{"compound": "Ba2F6Ni", "space_group": "I4/mmm, #139", "method": "r²SCAN+U", "electron mass (in the ab plane) [m_e]": 4.2}
{"compound": "Ca2Ga2Sn2O9", "space_group": "Pbcn", "method": "r2SCAN meta-GGA", "electron mass (along a) [m_e]": 0.35, "electron mass (along b) [m_e]": 0.35, "electron mass (along c) [m_e]": 0.37}
{"compound": "CoF5Tl", "space_group": "C2/c, #15", "method": "r²SCAN+U", "electron mass (at 2° from c) [m_e]": 0.53, "electron mass (across that direction) [m_e]": 0.62}
{"compound": "Hf2PdRuSb2", "space_group": "I-42d, #122", "method": "r2SCAN meta-GGA", "electron mass (in the ab plane) [m_e]": 0.72, "electron mass (along c) [m_e]": 1.2}